First-principles data

| Compound | Functional | Remark | Rate per path of hopping in the easiest direction (25 °C) [s⁻¹] | Rate per path of hopping in the easiest direction (100 °C) [s⁻¹] | Rate per path of hopping in the easiest direction (250 °C) [s⁻¹] | Rate per path of hopping in the easiest direction (400 °C) [s⁻¹] |
|---|---|---|---|---|---|---|
| isolated Ta adatom on Au(111) | transition-state theory on r²SCAN+rVV10 | this method missed its lab check on barriers; the adatom is metastable, as it's lower once it enters or rearranges the surface; the prefactor is assumed, and may be tenfold off; only a scale, as the barrier is under 3 kT | 4.1e+11 | 8.8e+11 | 2.3e+12 | 4.2e+12 |
| adsorbed Ni monomer on compressively strained Al(111) (3%, biaxial) | transition-state theory on RPBE with r²SCAN+rVV10's prefactor | not checked against measurements; only a scale, as the barrier is under 3 kT | 2.8e+11 | 4.6e+11 | 7.9e+11 | 1.1e+12 |